Calculated properties

r²SCAN+rVV10 gives Mg-Hf co-doped h-BN-like Al$_{0.75}$Sc$_{0.25}$N (4.17% Mg, 4.17% Hf of cation sites), constrained to be planar (0 GPa, Al$_{32}$Sc$_{12}$Hf$_{2}$Mg$_{2}$N$_{48}$ quasirandom supercell, single configuration) a mean Bader charge on Al atoms of 2.51 e, a mean Bader charge on Hf atoms of 2.35 e, a mean Bader charge on Sc atoms of 1.88 e, a mean Bader charge on Mg atoms of 1.70 e and a mean Bader charge on N atoms of -2.31 e.
ωB97M-V//ωB97X-D3(BJ) gives the gas-phase ligand exchange TaH3Cp2 + AlCl3 → TaH3CpCl + AlCpCl2 (remark: not checked against measurements) a ΔH$_{TS}$ (298 K, singlet, step 1 of 2, vs. separated reactants) of 85.9 kJ mol⁻¹.
PBE0-D3(BJ)/SMD//B3LYP-D4 predicts that Si-Ge bond breaking by HF$_{2}$⁻(aq) in SiGe modeled as a Si(GeH$_{3}$)(SiH$_{3}$)(OH)-GeH$_{3}$ cluster (microsolvated by 3 extra waters, 1 mol/L etchant, associative route) (remark: this method missed its lab check; no saddle was found, so a constrained structure stands in for it) has a ΔG$_{TS2}$ relative to the free reactants (Si-Ge breaking, T = 25 °C) of 64.0 kJ mol⁻¹.
DFT-r2SCAN predicts that trigonal Pd$_{2}$Al$_{3}$ [P$\bar{3}$m1] (D5_13, shear on the (11$\bar{2}$0) plane in the [0001] direction, remaining stresses relaxed to zero) (remark: the indices depend on the axes' setting, which may be turned 180° about c from the usual one) has a volumetric strain at a shear strain of 1.4% of 0.0 %, a volumetric strain at a shear strain of 3.5% of 0.1 %, a volumetric strain at a shear strain of 7% of 0.2 %, a volumetric strain at a shear strain of 10.5% of 0.4 %, a volumetric strain at a shear strain of 14% of 0.7 % and a volumetric strain at a shear strain of 17.5% of 0.9 %.
DFT-PBEsol predicts that the band of the O-H stretch of OH bonded to Si (mixed with the O-H stretch of weakly hydrogen-bonded OH bonded to Si; one mode per cell) at the reacting site after the step O-SiMe3* + AlMe3 → O-AlMe2* + SiMe4 (earlier: SiMe3(NMe2) binds at O-H and loses NMe2 as HNMe2) on α-cristobalite SiO$_{2}$(101) surface with 4.9 single silanol groups per nm² (1.6 nm² surface cell) (remark: such values missed their lab check in r2SCAN+rVV10; the product may have lower forms) has a harmonic vibrational wavenumber ν̃ of 3629 cm⁻¹.
DFT-HSE06 predicts that interstitial Ta in Al8SbAs7 [F-43m] (an ordered alloy) has a nearest-neighbour Ta–Al distance, charge state +2 of 2.70 Å, a nearest-neighbour Ta–Al distance, charge state +1 of 2.63 Å and a nearest-neighbour Ta–Al distance, charge state 0 of 2.57 Å.
HSE06 on r²SCAN geometries predicts that an O atom (bonded to 2 In and 1 Ga; 2.60 Å from the defect) at interstitial H (charge -1; as a hydroxyl; nearest metals Ga at 2.3 Å, Ga at 2.6 Å, In at 2.6 Å, Ga at 2.7 Å and In at 2.7 Å) in amorphous In-Ga oxide (In:Ga = 1:1) (remark: such values missed their lab check; a learned potential made the glass; metals trap two of the electrons, and in HSE06 such forms are almost never as stable as charge +1; includes a lasting rearrangement of the glass) has a ¹⁷O quadrupolar coupling constant C_Q of 3.78 MHz.
r²SCAN+rVV10 on rescaled r²SCAN geometries gives interstitial fluorine ($\mathrm{F_{i}}$) in tetragonal Ta$_{4}$N$_{5}$ [I4/m] (p(F$_{2}$) = 1 bar, compound formation neglected) (remark: not checked against measurements) a common logarithm of the equilibrium F-to-host atom ratio in solid solution at 100 °C of -3.2, a common logarithm of the equilibrium F-to-host atom ratio in solid solution at 400 °C of -3.8 and a common logarithm of the equilibrium F-to-host atom ratio in solid solution at 800 °C of -4.0.
HSE06 ΔSCF on r²SCAN+rVV10 geometries predicts that an O atom (in OH; bonded to H, and to Si of the surface; donating an H bond to O; one of 2 alike) of reacted H2O2 (split into 2 × OH (on Si)) on Si(110), with one H on each top Si atom (coverage 0.80 per nm²) (remark: not checked against measurements; other products may be lower) has a shift in oxygen 1s binding energy from that of oxygen bonded to hydrogen and oxygen in H$_{2}$O$_{2}$ vapor of -4.56 eV.
r²SCAN+rVV10 predicts that the etch step (*N)(*O)2Si(NH2) + HF(g) + NH3(g) → (*O)2SiF(NH2) + *NH + NH3(g) (HF breaking the Si-N back bond, with NH3 as the proton's relay) on amorphous Si$_{2}$N$_{2}$O surface with 1.7 NH$_{2}$/nm², 3.4 OH/nm² and 3.4 NH/nm² (Si site with initial bond lengths Si-O 1.63, 1.64 Å and Si-N 1.71, 1.72 Å, breaking the 1.72 Å bond, 1.18 nm² cell) (remark: a proton is already shared or passed in the adsorbed state; one patch of a glass that a learned potential made; one site of one small amorphous model; other bonds change too; the surface is metastable, as it has a lower form) has a ZPE correction to the activation energy from the adsorbed state of -0.10 eV and a vibrational zero-point term in the energy of co-adsorption of both unreacted molecules of 0.24 eV.
r²SCAN+rVV10 gives an isolated Pd adatom at a close-packed step edge of V(110) a total-energy difference, adatom at the base of the step minus adatom on the terrace of -0.387 eV.
harmonic transition-state theory on RPBE//rev-vdW-DF2 predicts that RuOF4* → RuF4* + O* on Ru(0001) already carrying 11.8 × 10¹⁴ F adatoms/cm² (cell cross-section 1.02 nm^2) (remark: may be too fast, as any rise to the separated fragments isn't counted) has a log10 of the reactive sticking coefficient at 300 °C, neglecting site blocking by the layer of -38.0.
LC-ωPBE-D3(BJ)/SMD//B3LYP-D4 with no outer waters and a literature proton hydration energy gives the acid dissociation [Zn(C$_{2}$H$_{6}$O$_{7}$P$_{2}$)(H$_{2}$O)$_{4}$] ⇌ [Zn(C$_{2}$H$_{5}$O$_{7}$P$_{2}$)(H$_{2}$O)$_{4}$]⁻ + H⁺ in water (ligand, in any protonation state: 1-hydroxyethane-1,1-diphosphonate) (remark: the same calculation in ωB97M-V/SMD missed its lab check; the method's mean absolute error on like measurements is 4.1 log units) a pKa value at 25 °C of 7.3.
DFT-r2SCAN predicts that an O atom (bonded to 2 In and 2 Zn; 3.64 Å from the defect) at interstitial H (charge +1; as a hydroxyl; nearest metals Zn at 2.4 Å, Zn at 2.6 Å, Zn at 2.8 Å, Ga at 2.9 Å and In at 3.0 Å) in amorphous In-Ga-Zn oxide (In:Ga:Zn = 1:1:2) (remark: not checked against measurements; a learned potential made the glass; includes a lasting rearrangement of the glass; without the cell's charged background, about 0.2 eV higher per unit of positive charge; with the core hole its sign may differ) has an initial-state O 1s core-level shift (CLS) from the mean O binding energy in the defect-free film of -0.26 eV and an initial-state O 1s core-level binding energy shift relative to the same atom in the defect-free structure of -0.27 eV.
HISS + one-dimensional multiphonon theory with HSE06 coupling predicts that strontium on the zirconium site ($\mathrm{Sr_{Zr}}$) in monoclinic zirconium oxide [P2$_{1}$/c] (net spin moment: 0 μB for charge 0, 1 μB for charge -1, metastable defect configuration for charge 0) (remark: one charge is never the lowest (negative U); the carrier changes its orbital on the way; the host also self-traps holes; other routes probably dominate; such values missed their lab check badly, and real capture can be far faster) has a direct MPE hole capture cross section at room temperature (initial charge -1) of 1.9e-17 cm².
RPBE//rev-vdW-DF2 gives the reaction Ni(CH3CH(CH2)CH3)Cl* → Ni(CH3C(CH2)CH3)Cl* + H* on Al-terminated NiAl(100) (remark: this method puts whole depositions too far uphill; a bond is so stretched that an adsorbate may be little more than its pieces) an energy change of the surface reaction, each species adsorbed on its own of -0.10 eV.
r²SCAN+rVV10//rev-vdW-DF2 predicts that dissociation of adsorbed SiH$_{3}$Cl into SiH$_{3}$* and Cl* on the Co/Si-terminated (100) surface of CoSi at a Cl precoverage of 8.5 nm⁻² (supercell area of 1.17 nm²) (remark: the same calculation in rev-vdW-DF2 missed its lab check on clean surfaces' barriers; the saddle has no imaginary mode on a rigid slab; the layer rearranges into a higher form than its reference, and a lower one may exist; the slab's lower magnetic state isn't used) has a transition-state energy relative to the gas-phase reactant of 3.11 eV.
HSE06 on r²SCAN geometries gives an In atom (bonded to 6 O; to 5 O without the defect; 3.15 Å from the defect) at interstitial H (charge -1; as a hydroxyl; nearest metals Zn at 2.3 Å, In at 2.4 Å, In at 2.5 Å, In at 3.0 Å and In at 3.2 Å) in amorphous oxide with a metal composition of In:Ga:Zn = 3:1:1 (remark: such values missed their lab check, which had only other elements; a learned potential made the glass; it may ionize in a larger cell; metals trap two of the electrons, and in HSE06 such forms are almost never as stable as charge +1; the sign means little, as η is near 1) a ¹¹⁵In quadrupole coupling C_Q (eQV_zz/h) of 329 MHz.
HSE06 ΔSCF on r²SCAN geometries predicts that the vacancy–nitrogen complex ($\mathrm{V_{O}}$–$\mathrm{N_{O}}$) in zircon (ZrSiO$_{4}$) (charge +3, atom: Zr with 6 O at 2.04 to 2.32 Å and 1 N at 2.38 Å, 2.4 Å from the defect) (remark: such values missed their lab check, which had only other elements) has a change in zirconium 3d binding energy from its perfect-crystal value of 0.98 eV.
r²SCAN on HSE06 geometries predicts that a vacancy on the oxygen sublattice ($\mathrm{V_{O}}$) in rutile titania (charge 0, spin 1, about C1 symmetry, nucleus: O with 3 Ti at 1.87 to 2.00 Å, 9.32 Å from the atom with the most spin) (remark: the sign means little, as η is near 1) has a ¹⁷O C$_{Q}$ of -1.21 MHz.
rev-vdW-DF2//r²SCAN+rVV10 predicts that the etch step (*C)3CH + H(g) → (*C)2CH2 + *C• (H• breaking the C-C back bond) on diamond(111) bearing one H atom on each of its top C atoms (cell area 0.88 nm²) (remark: not checked against measurements) has a pre-reaction adsorption energy (negative = favorable) of -0.14 eV and a relative energy of the product (separated reactants = 0) of 1.52 eV.
r²SCAN+rVV10//rev-vdW-DF2 gives the reaction 5 Ti(CH3)2Cp2(g) + 12 SiHCl3(g) → Ti5Si3(s) + 9 SiCl4(g) + 10 CpH(g) + 5 C2H4(g) + 6 H2(g) (remark: this method missed its lab check, putting depositions too far uphill) a reaction energy without zero-point or thermal corrections of 10.34 eV, a free energy change of the reaction at 200 °C, 1 bar of each gas of 1.41 eV, a free energy change of the reaction at 300 °C, 1 bar of each gas of -0.29 eV and a free energy change of the reaction at 400 °C, 1 bar of each gas of -1.94 eV.
PBEsol on r²SCAN+rVV10 geometries predicts that a short-circuited TiN(111)/Hf$_{0.5}$Zr$_{0.5}$O$_{2}$(001)/TiN(111) capacitor with a polar Pca2_1 film and N-terminated electrodes (t = 8 cation layers, ordered alloy, B1 TiN strain-matched to the film, abrupt monodomain model, P = 0 for cubic fluorite, 1/2 excess O per outermost cation at the top interface, P pointing from bottom to top) (remark: the same calculation in HSE06 missed its lab check; an electrode reconstructed) has an electron barrier height for polarization directed away from the interface of 1.99 eV, an n-type Schottky barrier with polarisation pointing towards the interface of 2.37 eV, a hole barrier height for polarization directed away from the interface of 2.05 eV and a p-type SBH (polarization into the interface) of 1.67 eV.
r²SCAN+rVV10 gives an oxygen vacancy near the a-SiO$_{2}$/β-Ga$_{2}$O$_{3}$($\bar{2}$01) interface (1.7 Å into the β-Ga2O3 from interface 1, total charge 0, reaction: the O vacancy + H2 → 2 H on its cations) (remark: one path at one site in one model; the start was held apart, and is no minimum; not checked against measurements) an E$_{IS}$ relative to neutral site + H$_{2}$(g) of 1.18 eV.
DFT-HSE06 predicts that the titanium–aluminum complex ($\mathrm{Ti_{Hf}}$–$\mathrm{Al_{Hf}}$) in hafnium zirconate (HfZrO$_{4}$) [Pc] (polar orthorhombic phase, Hf and Zr in alternate (001) planes, charge 0, spin 1/2, about C1 symmetry, nucleus: Al with 6 O at 1.87 to 2.02 Å, part of the defect, 1.87 Å from the atom with the most spin) (remark: a lower, rearranged state exists; the isotropic part lacks core polarization) has a ²⁷Al Fermi contact coupling A$_{iso}$ of -31.0 MHz and a b(²⁷Al) = (A$_{∥}$ − A$_{iso}$)/2 of 1.23 MHz.
ωB97M-V//ωB97X-D3(BJ) predicts that the gas-phase dissociative electron attachment e⁻ + Ga(OH)(Me-amd)2 → Ga(Me-amd)2⁻ (rearranged) + OH (Me-amd: N,N'-dimethylacetamidinato) (remark: not checked against measurements) has a thermochemical threshold at 0 K of 3.24 eV.
LAK ΔSCF on r²SCAN geometries predicts that an In atom (with a share of the trapped electrons; neighbours O at 2.16, 2.18, 2.19, 2.25 and 2.53 Å; nearest metal In at 2.85 Å; 3.92 Å from the defect) at interstitial H (charge -1; as a hydroxyl; nearest metals In at 2.6 Å, In at 2.7 Å, In at 2.8 Å, In at 3.5 Å and In at 3.6 Å) in In$_{2}$O$_{3}$ (amorphous) (remark: not checked against measurements; a learned potential made the glass; the structure isn't a minimum in HSE06; it may ionize in a larger cell; metals trap two of the electrons, and in HSE06 such forms are almost never as stable as charge +1; includes a lasting rearrangement of the glass; without the cell's charged background, about 0.2 eV higher per unit of positive charge) has an In 3d core-level binding energy shift relative to the In average in the defect-free film of -0.12 eV.
r²SCAN on HSE06 geometries gives Si on C's site next to interstitial O in 4H-SiC [P63mc] (4H polytype, charge +1, spin 1/2, on the quasi-cubic site of C, about C1 symmetry, nucleus: Si with 3 C at 1.85 to 1.90 Å, 1 O at 1.96 Å and 1 Si at 2.28 Å, 2.28 Å from the atom with the most spin) (remark: this charge is never the stable one) an integrated spin magnetization in the atom's Voronoi volume of 0.173 electrons.
DFT-PBEsol gives the tungsten–nitrogen complex ($\mathrm{W_{Mo}}$–$\mathrm{N_{S}}$) in 2H-molybdenum(IV) sulfide [P6$_{3}$/mmc] (2H polytype, at the measured lattice, charge -1, Cs symmetry, local vibrational mode: the 3rd highest of 4) an ω$_{harm}$ of 542 cm⁻¹.
binary-encounter-Bethe (BEB) theory on Hartree-Fock orbitals with an ωB97M-V threshold gives gaseous SiH3(CF3) (name: (trifluoromethyl)silane) (remark: this method missed its lab check) a peak value of the total electron ionisation cross-section Q$_{ion}$ of 7.89 Å².
r²SCAN-D4/SMD//B3LYP-D4 gives the aqueous cleavage of the Si-N bond of Si(OH)3-NHSiH3 (a cluster model of silicon nitride) by water (2 further explicit waters, in pure water, an alternative to the lowest path found, associative path) (remark: this method missed its lab check; ωB97M-V's Si-N barriers are far below those from measured etch rates) a largest free energy barrier at 25 °C measured from the reactants or any preceding minimum of 88.4 kJ mol⁻¹.
DFT-r2SCAN predicts that an O atom (bonded to 1 In and 2 Ga; 3.93 Å from the defect) at an O vacancy (charge 0; the missing O was bonded to 1 In, 2 Ga and 1 Zn; nearest metals In at 1.6 Å, Ga at 2.0 Å, Zn at 2.1 Å, Ga at 2.2 Å and Zn at 3.6 Å) in amorphous In-Ga-Zn oxide (In:Ga:Zn = 1:3:2) (remark: such values missed their lab check; a learned potential made the glass) has a ¹⁷O quadrupolar coupling constant C_Q of 5.37 MHz and an EFG tensor asymmetry of 0.11.